Calculated properties

| formula | space group | case | method | remark | result |
|---|---|---|---|---|---|
| H elimination from adsorbed Si3H8 to adsorbed SiH3SiH2SiH2 on Si-terminated PtSi(011) (lattice axes b < a < c) carrying 15.8 preadsorbed Si/nm² | - | 1.58 nm² cell | harmonic transition-state theory on rev-vdW-DF2 | this method missed its lab check on clean surfaces' barriers; the search may have missed a lower arrangement of the layer | log10 of the forward rate constant in s⁻¹ (200 °C) 4.5; log10 of the forward rate constant in s⁻¹ (300 °C) 5.7; log10 of the forward rate constant in s⁻¹ (400 °C) 6.6; log10 of the reaction probability per collision from the gas (300 °C) -6.1 |
| a Ge dangling bond (backed by two Ge and one Si) near the interface of SiO2 on relaxed Si0.25Ge0.75(001) | - | 0.5 Å into the Si0.25Ge0.75 from interface 2, total charge 0, reaction: Ge• + H2O → Ge-OH + H | HISS | one path at one site in one model; the released atom ends up bonded, not free; an end point may not be fully relaxed; not checked against measurements | energy of the initial state relative to the neutral dangling bond alone and H2O in the gas -0.11 eV |
| cubic boron arsenide | - | C_As–V_B complex, charge -1, C3v symmetry, local vibrational mode: the 4th highest of 5, in a phonon gap | r2SCAN meta-GGA | its lab check passed, but had no case like this; the ground state's spin is unsure; another spin is lower in r2SCAN | harmonic wavenumber 411 cm-1; harmonic wavenumber (¹³C in place of ¹²C at the defect's C) 400 cm-1 |
| 3C-silicon carbide | F-43m | Si_i center, 3C polytype, charge +2, spin 1, about C3v symmetry, nucleus: Si with 4 C at 1.82 to 2.01 Å and 1 Si at 2.38 Å, 2.38 Å from the atom with the most spin, mean of 3 alike | PBEsol on HSE06 geometries | the ground state is unsure; the cell is far too small for this state; the isotropic part lacks core polarization | isotropic ²⁹Si hyperfine coupling a -2.24 MHz; axial ²⁹Si hyperfine coupling b (A∥ = a + 2b) -0.57 MHz |
| a-InGaZnO (In:Ga:Zn = 3:1:1) | - | O atom (bonded to 4 In; 3.39 Å from the defect) at an O vacancy (charge 0; the missing O was bonded to 3 In; nearest metals In at 1.7 Å, In at 1.9 Å, In at 2.0 Å, In at 3.6 Å and Zn at 3.7 Å) | r2SCAN meta-GGA | not checked against measurements; a learned potential made the glass; with the core hole its sign may differ | initial-state O 1s binding-energy shift (relative to its element's mean in the defect-free film) 0.16 eV; initial-state O 1s binding-energy shift (relative to the same atom without the defect) 0.08 eV |
| glassy phosphosilicate network of composition Si32P4O74 with 0.125 P atoms per Si | - | reaction P=O + H2 → P(H)-OH of one molecule with one P=O bond, at one 1.45 Å bond picked as typical, with the attacked P bonded to O at 1.45, O at 1.55, O at 1.58 and O at 1.58 Å, and the double bond's O to 1 P | r2SCAN+rVV10 | the glass is a bond-switching model | zero-point correction to the energy of the molecule beside the bond before it reacts (relative to the free gas and the empty glass) 0.06 eV; zero-point correction to the transition-state energy (relative to the free gas and the empty glass) 0.11 eV; zero-point correction to the reaction energy (from the free gas and the empty glass) 0.32 eV |
| Mo interface diffusion at the Rh(111) ∥ α-Al2O3(0001) CSL interface (Al-terminated) | - | matched at 3:1 surface cells, rotated by 30°, Al2O3 strained by -2.2% and -2.2% | r2SCAN meta-GGA | this method missed its lab check; an idealized interface; the cell's two interfaces act on each other across the thin layer | migration barrier of the pair of substitutional Mo and a vacancy on Rh sites (along [-101]) 1.91 eV; migration barrier of the pair of substitutional Mo and a vacancy on Rh sites (along [1-21]) 1.91 eV |
| a-InGaZnO (In:Ga:Zn = 2:3:1) | - | Ga atom (bonded to 4 O; 3.36 Å from the defect) at an O vacancy (charge +2; the missing O was bonded to 1 In and 2 Ga; nearest metals Ga at 2.4 Å, In at 2.5 Å, Ga at 3.4 Å, In at 3.4 Å and Ga at 3.4 Å) | r2SCAN meta-GGA | such values missed their lab check; a learned potential made the glass; includes a lasting rearrangement of the glass | quadrupole coupling C_Q of ⁷¹Ga 15.8 MHz; field-gradient asymmetry η 0.08 |
| amorphous indium-gallium oxide (1:1 In:Ga) | - | Ga atom (bonded to 4 O; to 5 O without the defect; 2.53 Å from the defect) at an O vacancy with one H 4.3 Å away (charge -1; as H on metal; the missing O was bonded to 1 In and 2 Ga; the metals nearest to the vacant site are Ga at 1.6 Å, Ga at 1.7 Å, In at 1.8 Å, Ga at 2.7 Å and Ga at 4.2 Å) | HSE06 on r2SCAN geometries | such values missed their lab check; a learned potential made the glass; metals trap two of the electrons, and in HSE06 such forms are almost never as stable as charge +1 | quadrupole coupling C_Q of ⁷¹Ga -20.6 MHz |
| vanadium nitride | P-6m2 | Cl_i center, most stable site, Cl takes a site of N and pushes that atom out, Cl next to 6 V and 9 N, host N displaced off the lattice sites, Cl taken from HCl with release of H2 | r2SCAN meta-GGA | not checked against measurements; the lowest interstitial has a host atom off its site, which may take a high barrier to reach; in the undisturbed crystal it would dissolve less, bind to vacancies much more strongly and perhaps move faster; the small cell strains the interstitial, raising its energy | solution energy (without zero-point energy) 9.57 eV; solution energy (with zero-point energy) 9.60 eV |
| gaseous TiCl3(OPh) | - | name: trichloro(phenoxo)titanium | binary-encounter-Bethe (BEB) theory on G0W0 levels//ωB97X-D3(BJ) | not checked against measurements | peak total electron-impact ionization cross section 28.3 Å²; electron energy at the peak of the ionization cross section 74 eV |
| V_O–N complex near the o-Hf0.5Zr0.5O2(100)/a-SiO2 interface | - | 0.3 Å into the orthorhombic Hf0.5Zr0.5O2 from interface 1 | HSE06 hybrid DFT | one site in one model; shallow levels aren't counted; the passivant doesn't stay bonded at the defect; includes a wider rearrangement of the stack; a more oxidized form may be more stable; its depth differs with its charge | stable charge with the Fermi level at the VBM of orthorhombic Hf0.5Zr0.5O2 5 e |
| amorphous indium-zinc oxide (2:1 In:Zn) | - | O atom (bonded to 3 In; 3.61 Å from the defect) at interstitial H (charge +1; as a hydroxyl; nearest metals Zn at 2.3 Å, In at 2.6 Å, In at 2.7 Å, In at 2.8 Å and In at 3.0 Å) | r2SCAN meta-GGA | not checked against measurements; a learned potential made the glass; without the cell's charged background, about 0.2 eV higher per unit of positive charge; with the core hole its sign may differ | initial-state O 1s binding-energy shift (relative to its element's mean in the defect-free film) 0.21 eV; initial-state O 1s binding-energy shift (relative to the same atom without the defect) 0.13 eV |
| SiH3Cl adsorbed on Si-terminated tetragonal WSi2(112) precovered with 16.9 F per nm² | - | 1.24 nm² cell | rev-vdW-DF2 | this method missed its lab check on clean surfaces; the surface itself rearranges; the layer has a lower arrangement that the search missed; may include a further rebuilding of the surface | adsorption energy (negative if bound) -0.27 eV; change in adsorption energy from the clean surface (positive if weaker) 0.07 eV |
| amorphous HfO2 surface with F at an areal density of 6.7 atoms/nm² | - | surface Hf atom (bonded to 3 O and 3 F; 2.7 Å below the adsorbate-free surface's top heavy atom) beside intact adsorbed N2H4, coverage 0.84 per nm² | r2SCAN on r2SCAN+rVV10 geometries | one small patch, and a learned potential made the glass; the surface is metastable, as it has a lower form; a bond of the surface opens | Bader charge of Hf (ground state) 2.67 e; Bader charge of Hf (with the core hole, counting its charge) 2.83 e |
| reaction HCOOH* → HCO* + OH* on Ru(0001) precovered with 1.3 dmbd per nm² | - | 1.59 nm² cell, dmbd: 2,3-dimethylbutadiene | RPBE//rev-vdW-DF2 | not checked against measurements; an adsorbed state may be short-lived | reaction energy (each species adsorbed separately) -0.03 eV |